DFT (r2SCAN) predicts that Cu1 Ru2 Ti3 (P-3m1) has a calculated VBM–CBM gap of 0.00 eV.

HSE06+D3 gives C3 I3 P3 (R-3c) (under 3 GPa) a calculated VBM–CBM gap of 1.82 eV.

DFT-PBEsol gives Pd1 Y3 Zn2 (P4/mmm) (under uniaxial strain of +2.4% in the [001] direction) a calculated VBM–CBM gap of 0.00 eV.

WC gives Hf1 Si1 (P6_3/mmc) a calculated VBM–CBM gap of 0.00 eV.

r2SCAN-L predicts that Cd1 Hg2 S5 Zn2 (R3m) (under 4 GPa) has a calculated VBM–CBM gap of 0.63 eV.

DFT-PBEsol gives Al1 Fe1 Ir6 (P4/mmm) (parallel spins) a calculated VBM–CBM gap of 0.00 eV.

hybrid DFT (HSE06) predicts that Al3 Cu1 Ir1 Pt1 (Pmm2) has a calculated VBM–CBM gap of 0.00 eV.

hybrid DFT (HSE06) predicts that Hg1 Mg4 S2 Te3 (Cm) has a calculated VBM–CBM gap of 2.07 eV.

DFT (r2SCAN) predicts that Ti3Ru2Ir (I4/mmm) (I4/mmm order with 56% unlike pairs) has a calculated VBM–CBM gap of 0.00 eV.

evGW0@r2SCAN predicts that tetragonal CaTiO3 perovskite (under uniaxial strain of -0.75% in the [110] direction) has a calculated VBM–CBM gap of 4.44 eV. As measured, unstrained CaTiO3 (perovskite, Pnma) has a band gap of 3.56 eV.

PBEsol+U gives F6 Zn1 Zr1 (R-3m) (at the lattice parameters of CdZrF6) a calculated VBM–CBM gap of 6.02 eV.

GW (G0W0 from HSE06) gives CuAu-ordered CuInS2 (P-4m2) (+1.6% equibiaxial strain in (001)) a calculated VBM–CBM gap of 0.93 eV. As measured, unstrained CuInS2 (chalcopyrite, I-42d) has a band gap of 1.5 eV (298 K).

r2SCANh predicts that F4 Pb1 (C2/c) has a calculated VBM–CBM gap of 3.04 eV.

hybrid DFT (HSE06) gives CoNi2Ga (P4/mmm) (-3% biaxial strain in the (001) plane, other dimensions held) a calculated VBM–CBM gap of 0.00 eV.

HSEsol predicts that Al3 C2 P2 V1 (P-3m1) has a calculated VBM–CBM gap of 0.00 eV.

optB88-vdW gives Al1 C2 In1 Mo4 (P-6m2) a calculated VBM–CBM gap of 0.00 eV.

DFT-PBEsol gives Al5 Co2 Ni2 Rh1 (P4mm) a calculated VBM–CBM gap of 0.00 eV.

vdW-DF-cx predicts that ZrIr6Al (P4/mmm) (-1% uniaxial strain along [001]) has a calculated VBM–CBM gap of 0.00 eV.

HSE12s gives Mg2 Pd3 Pt1 (Cmmm) a calculated VBM–CBM gap of 0.00 eV.

HSE06+D3 gives Kr (P6_3/mmc) (under 8 GPa) a calculated VBM–CBM gap of 9.31 eV. Experimentally, Kr (solid, Fm-3m) at ambient pressure has a band gap of 11.7 eV (20 K, optical absorption).

hybrid DFT (HSE06) gives Ga4Al3InAs6Sb2 (Cm) (+2.4% uniaxial strain along [100]) a calculated VBM–CBM gap of 0.93 eV.

DFT (LDA) predicts that α-O (starting from the C2/c structure) has a calculated VBM–CBM gap of 1.32 eV.

hybrid DFT (HSE06) predicts that Hg7 S2 Se2 Te3 (R3m) has a calculated VBM–CBM gap of 0.00 eV.

hybrid DFT (HSE06) gives Ag2 Au1 Cs1 S2 (C2/c) (at the lattice parameters of RbAg2AuS2) a calculated VBM–CBM gap of 2.58 eV.